Calculated properties

crystal; system; theory; remark; result
low-density non-crystalline InGaZnO4 (mass density 5.53 g/cm³); "O atom (bonded to 1 In, 1 Ga and 1 Zn; 3.16 Å from the defect) at interstitial H (charge -1; as H on metal; nearest metals Zn at 1.7 Å, In at 1.9 Å, Ga at 3.1 Å, Ga at 3.4 Å and Zn at 3.4 Å)"; r2SCAN meta-GGA; "such values missed their lab check; a learned potential made the glass; usually not the lowest form at this charge"; "¹⁷O quadrupole coupling constant (C_Q) 5.10 MHz; quadrupole asymmetry parameter η 0.62"
In-Ga-O in the amorphous phase (In:Ga at. ratio 1:5); "O atom (bonded to 3 Ga; 3.51 Å from the defect) at an O vacancy (charge +2; the missing O was bonded to 3 Ga; nearest metals Ga at 1.7 Å, Ga at 2.1 Å, Ga at 2.2 Å, Ga at 2.4 Å and Ga at 3.2 Å)"; LAK on r2SCAN geometries; "such values missed their lab check; a learned potential made the glass"; ¹⁷O quadrupole coupling constant (C_Q) 5.47 MHz
a-In–Ga–Zn–O with cation ratio In:Ga:Zn = 2:3:1; O atom (bonded to 4 In at 2.13 to 2.28 Å), undefected host, quenched structure no. 2; LAK on r2SCAN geometries; "such values missed their lab check; a learned potential made the glass"; ¹⁷O quadrupole coupling constant (C_Q) 3.78 MHz
Ga-Zn-O in the amorphous phase (Ga:Zn at. ratio 2:1); O atom (bonded to 3 Ga at 1.85 to 1.97 Å), undefected host, quenched structure no. 2; LAK on r2SCAN geometries; "such values missed their lab check; a learned potential made the glass"; ¹⁷O quadrupole coupling constant (C_Q) 4.78 MHz
amorphous In-Zn oxide (In:Zn = 1:1); O atom (bonded to 2 In and 2 Zn at 1.93 to 2.23 Å), defect-free, quenched sample 1; LAK on r2SCAN geometries; "such values missed their lab check; a learned potential made the glass"; ¹⁷O quadrupole coupling constant (C_Q) -1.21 MHz
amorphous In-Ga-Zn oxide (In:Ga:Zn = 2:1:1); O atom (bonded to 3 In at 2.04 to 2.09 Å), defect-free, quenched sample 3; r2SCAN meta-GGA; "such values missed their lab check; a learned potential made the glass"; "¹⁷O quadrupole coupling constant (C_Q) 6.00 MHz; quadrupole asymmetry parameter η 0.36"
a-In–Ga–Zn–O with cation ratio In:Ga:Zn = 1:3:2; O atom (bonded to 2 In, 1 Ga and 1 Zn at 1.87 to 2.36 Å), undefected host, quenched structure no. 5; LAK on r2SCAN geometries; "such values missed their lab check; a learned potential made the glass"; ¹⁷O quadrupole coupling constant (C_Q) -2.68 MHz
a-In–Ga–Zn–O with cation ratio In:Ga:Zn = 10:1:1; "O atom (bonded to 3 In; 2.97 Å from the defect) at an O vacancy holding one H (charge +1; as H on metal; the missing O was bonded to 4 In; nearest metals In at 2.2 Å, In at 2.2 Å, In at 2.5 Å, In at 3.1 Å and Zn at 3.4 Å)"; r2SCAN meta-GGA; "such values missed their lab check; a learned potential made the glass"; "¹⁷O quadrupole coupling constant (C_Q) 4.81 MHz; quadrupole asymmetry parameter η 0.39"
a-In–Ga–Zn–O with cation ratio In:Ga:Zn = 3:1:2; "O atom (bonded to 2 In and 2 Zn; 3.99 Å from the defect) at an O vacancy (charge 0; the missing O was bonded to 2 In and 1 Ga; nearest metals In at 1.7 Å, In at 1.9 Å, Ga at 2.3 Å, In at 3.3 Å and In at 3.7 Å)"; LAK on r2SCAN geometries; "such values missed their lab check; a learned potential made the glass; it may ionize in a larger cell; the sign means little, as η is near 1"; ¹⁷O quadrupole coupling constant (C_Q) 1.89 MHz
a-In–Ga–Zn–O with cation ratio In:Ga:Zn = 3:2:1; "O atom (bonded to 2 In and 1 Zn; 2.58 Å from the defect) at interstitial H (charge +1; as a hydroxyl; nearest metals In at 2.6 Å, Ga at 2.6 Å, In at 2.8 Å, In at 3.1 Å and In at 3.1 Å)"; LAK on r2SCAN geometries; "such values missed their lab check; a learned potential made the glass; includes a lasting rearrangement of the glass"; ¹⁷O quadrupole coupling constant (C_Q) 5.20 MHz
amorphous In-Ga-Zn oxide (In:Ga:Zn = 2:1:2); "O atom (bonded to 2 In and 2 Zn; 3.56 Å from the defect) at interstitial H (charge -1; as a hydroxyl; nearest metals Zn at 2.6 Å, In at 2.7 Å, In at 2.7 Å, Zn at 2.9 Å and In at 2.9 Å)"; r2SCAN meta-GGA; "such values missed their lab check; a learned potential made the glass; it may ionize in a larger cell; metals trap two of the electrons, and in HSE06 such forms are almost never as stable as charge +1; the sign means little, as η is near 1"; "¹⁷O quadrupole coupling constant (C_Q) 1.76 MHz; quadrupole asymmetry parameter η 0.98"
amorphous Ga2O3; "O atom (bonded to 3 Ga; 2.64 Å from the defect) at an O vacancy (charge 0; the missing O was bonded to 3 Ga; nearest metals Ga at 1.3 Å, Ga at 1.7 Å, Ga at 3.0 Å, Ga at 3.2 Å and Ga at 3.3 Å)"; LAK on r2SCAN geometries; "such values missed their lab check; a learned potential made the glass; includes a lasting rearrangement of the glass"; ¹⁷O quadrupole coupling constant (C_Q) 4.62 MHz